Compound	Case	Theory	Remark	Result
amorphous HfO2 with 6.7 F per nm²	ligand transfer F* + SOCl2 → Cl* + SOFCl, which hands Cl to a top Hf atom (originally bonded to 5 F and 1 O), 1.19 nm² cell	r2SCAN+rVV10	this method missed its lab check on barriers; a higher saddle may lie on the way; a lower path may exist; one patch of a glass that a learned potential made; the barrier may be largely the molecule's release from another site; the surface is metastable, as it has a lower form	activation energy E<sub>a</sub>, referenced to the adsorbed state 1.26 eV; energy of the transition state relative to the isolated reactants 0.32 eV; reverse barrier from the adsorbed products 0.42 eV; highest overall barrier between any state and a later state, with the desorption step counted 1.26 eV
gas-phase dissociative electron attachment e⁻ + SiH3(NEtMe) → SiH3⁻ + NEtMe	-	B2GP-PLYP-D3(BJ)//ωB97X-D3(BJ)	not checked against measurements	thermochemical onset at 0 K 2.52 eV